1. WMo3S6Te2 [P3m1], Fe substituting for Mo (site 3 of 3), 8.33% Fe: PBEsol+DMFT long-time d-shell moment in the paramagnet (maximum over sites) 1.793 Bohr magnetons, max. d-shell μ_inst 2.495 Bohr magnetons
2. Mg2CrMn3S8 [R-3m]: PBEsol+DMFT long-time d-shell moment in the paramagnet (maximum over sites) 3.046 Bohr magnetons, max. d-shell μ_inst 3.279 Bohr magnetons
3. FeCoSb4 [P2/m, no. 10], (110)-oriented surface, 8.4 Å thick film: PBEsol+DMFT long-time d-shell moment in the paramagnet (maximum over sites) 0.924 Bohr magnetons, max. d-shell μ_inst 1.904 Bohr magnetons, mass enhancement factor 1.639
4. MgPtPd4 [Cmmm, no. 65]: PBEsol+DMFT long-time d-shell moment in the paramagnet (maximum over sites) 0.059 Bohr magnetons, max. d-shell μ_inst 0.653 Bohr magnetons, mass enhancement factor 1.071
5. TaMoO4 [Cmmm, no. 65]: PBEsol+DMFT long-time d-shell moment in the paramagnet (maximum over sites) 1.121 Bohr magnetons, max. d-shell μ_inst 1.946 Bohr magnetons, mass enhancement factor 2.198
6. Ca2Ni2Zn [Immm]: PBEsol+DMFT long-time d-shell moment in the paramagnet (maximum over sites) 0.043 Bohr magnetons, max. d-shell μ_inst 0.883 Bohr magnetons, mass enhancement factor 1.165
7. CrCo2Ga Heusler alloy, Mn on the Cr site (Mn_{Cr}), substitution level 1/8: PBEsol+DMFT long-time d-shell moment in the paramagnet (maximum over sites) 3.355 Bohr magnetons, max. d-shell μ_inst 3.551 Bohr magnetons
8. ZrWCoSi2 [I-4m2, no. 119]: PBEsol+DMFT long-time d-shell moment in the paramagnet (maximum over sites) 0.561 Bohr magnetons, max. d-shell μ_inst 1.501 Bohr magnetons, mass enhancement factor 1.479
9. FeNi3P2 [C2/c, no. 15]: PBEsol+DMFT long-time d-shell moment in the paramagnet (maximum over sites) 0.093 Bohr magnetons, max. d-shell μ_inst 1.654 Bohr magnetons
10. Mn2Cr3FeO8 [R-3m, no. 166], neutral missing O atom (v_{O}) (next to 3 Cr and 1 Mn), 28 atoms per supercell: PBEsol+DMFT long-time d-shell moment in the paramagnet (maximum over sites) 4.832 Bohr magnetons, max. d-shell μ_inst 4.850 Bohr magnetons
11. ZrTi2Fe3 [P4/mmm, no. 123]: PBEsol+DMFT long-time d-shell moment in the paramagnet (maximum over sites) 0.174 Bohr magnetons, max. d-shell μ_inst 1.670 Bohr magnetons, mass enhancement factor 1.324
12. NiAu [P4/nmm]: PBEsol+DMFT long-time d-shell moment in the paramagnet (maximum over sites) 0.379 Bohr magnetons, max. d-shell μ_inst 1.023 Bohr magnetons, mass enhancement factor 2.534
13. TiCo2Se3 [P2_1/m, no. 11]: PBEsol+DMFT long-time d-shell moment in the paramagnet (maximum over sites) 1.164 Bohr magnetons, max. d-shell μ_inst 1.720 Bohr magnetons, mass enhancement factor 2.906
14. SrRuPb2O6 [P2_1/c, no. 14], (001)-oriented surface, 12.4 Å thick film: PBEsol+DMFT long-time d-shell moment in the paramagnet (maximum over sites) 1.758 Bohr magnetons, max. d-shell μ_inst 2.273 Bohr magnetons
15. Ti3AlN2 [P6_3/mmc, no. 194], Bi on the Ti site (Bi_{Ti}) (6-fold site), substitution level 1/24: PBEsol+DMFT long-time d-shell moment in the paramagnet (maximum over sites) 0.137 Bohr magnetons, max. d-shell μ_inst 1.536 Bohr magnetons
16. Zr2PdH2 [I4/mmm, no. 139], (100)-oriented surface, 4.7 Å thick film: PBEsol+DMFT long-time d-shell moment in the paramagnet (maximum over sites) 0.009 Bohr magnetons, max. d-shell μ_inst 0.808 Bohr magnetons, mass enhancement factor 1.006